Fr$_{2}$Te (Fm-3m)
functional: r2SCAN
shear modulus G: 4 GPa
modulus of elasticity: 10 GPa

NiSbO$_{3}$ (R-3), start: HSE06
functional: DFT (HSE06)
HSE06 band gap before the G0W0 quasiparticle correction: 1.31 eV